Calculated properties

r2SCAN+rVV10 gives a Cl atom (in Cl3Zr; bonded to Zr) of reacted ZrCl4 (split into Cl3Zr (on Hf and O) and Cl (on Hf)) on hydroxylated (-111) surface of monoclinic HfO2 with 2.3 terminal and 2.3 bridging OH groups per nm² (coverage 0.76 × 10¹⁴ cm⁻²) (remark: other products may be lower) a Cl-Zr bond distance of 2.36 Å and a vertical distance above the highest heavy atom of the adsorbate-free surface of 2.4 Å.

r2SCAN+rVV10 gives a Cl atom (bonded to Zr, and to Si of the surface; one of 3 alike) of intact adsorbed ZrCl4 on bare (0001) face of beta-Si3N4 (coverage 0.67 × 10¹⁴ cm⁻²) (remark: the surface is metastable, as it has a lower form) a Cl-Zr bond distance of 2.73 Å, an adsorbate–surface Cl–Si bond length of 2.08 Å and a vertical distance above the highest heavy atom of the adsorbate-free surface of 1.5 Å.

r2SCAN+rVV10 gives a Cl atom (bonded to Zr; one of 2 alike) of intact adsorbed ZrCl4 on p(2×2) asymmetric-dimer reconstruction of clean Si(100) (coverage 0.85 × 10¹⁴ cm⁻²) (remark: partly dissociated, with a bond stretched by over 18%; at best metastable, as a reacted form is lower) a Cl-Zr bond distance of 2.36 Å and a vertical distance above the highest heavy atom of the adsorbate-free surface of 3.4 Å.

r2SCAN+rVV10 predicts that a Cl atom (in Cl3H2HfO3Zr; bonded to Zr; accepting an H bond from O; one of 3 alike) of the adsorbed product of the step Hf-O-H* + ZrCl4 → Hf-O-ZrCl3* + HCl (earlier: HfCl4 binds at O-H and loses Cl as HCl, then H2O replaces the grafted group's Cl with OH, releasing HCl (three times)) on α-cristobalite SiO2(101) slab with single (Q3) silanols at a coverage of 4.9 nm⁻² (coverage 0.61 × 10¹⁴ cm⁻²) (remark: the product may have lower forms) has a Cl-Zr bond distance of 2.41 Å, a H···A contact length of the accepted hydrogen bond (D = O) of 2.38 Å and a vertical distance above the highest heavy atom of the adsorbate-free surface of 1.7 Å.

r2SCAN+rVV10 gives a Cl atom (bonded to Zr, and to Ni of the surface) of intact adsorbed ZrCl4 on clean NiSi(010) surface (indexed in Pnma with b as the shortest axis) (coverage 0.89 × 10¹⁴ cm⁻²) (remark: the thin slab distorts; the surface is metastable, as it has a lower form; a bond of the surface opens) a Cl-Zr bond distance of 2.48 Å, an adsorbate–surface Cl–Ni bond length of 2.33 Å and a vertical distance above the highest heavy atom of the adsorbate-free surface of 2.4 Å.